At the r2SCAN+rVV10 level, NbSb2 (20-1)/SrMg2N2 (10-11) (remark: this method failed a lab check: work of separation) shows a separation work of 0.902 J/m^2.